| crystal | space group | system | method | Hill shear modulus [GPa] | Hill-averaged Young's modulus [GPa] | polycrystalline Poisson's ratio ν (Hill average) | polycrystalline longitudinal sound velocity [km s⁻¹] | polycrystalline transverse sound velocity [km s⁻¹] | ΘD (elastic) [K] |
|---|---|---|---|---|---|---|---|---|---|
| HfZrSiGeSe8 | P2, monoclinic | (2+2) SL | PET-OMAD-S (machine-learned potential) | 18.37 | 51.32 | 0.397 | 4.118 | 1.702 | 205.0 |